Ga2GeSe (I-42d) / r2SCAN+rVV10 / B<sub>0</sub> 62 GPa